Calculated properties

We ran r²SCAN on a thin film exposing the (100) face of Y2Pd2In (≈8-Å-thick layer) and found that its WF is 3.17 eV.
When the (110) surface plane of Sc4RuAg3 [No. 123] (6.9 Å thick layer) is calculated with GGA-PBEsol, the WF is 3.70 eV.
When the (110) surface of Fe2PtPdNi2 [P4/mmm] (3.7 Å film) is calculated with HSE, the WF is 4.73 eV.
When the (10-10) surface plane of In5Bi [No. 155] (9.9 Å thick layer) is calculated with HSE12s (remark: doubtful: the cells may differ in a second way, such as a distortion that only some of them made, so their differences needn't come from the stated change), the WF is 3.91 eV.
When a thin film exposing the (010) face of Y3FeAg (film thickness ~8 Å, plane indexed on the ordered lattice) is calculated with GGA-PBEsol, the WF is 2.98 eV.
We ran vdW-DF3-opt2 on the (11-20) surface of Co2MoSi3 [R3m] (9.5 Å film) and found that its WF is 4.91 eV.
We ran r²SCAN on the (010) surface plane of TiCoAl4 [No. 38] (7.8 Å thick layer) and found that its WF is 4.33 eV.
We ran optPBE-vdW on the (10-10) surface plane of Ti2NbRu6Al3 [No. 164] (3.7 Å thick layer) and found that its WF is 4.44 eV.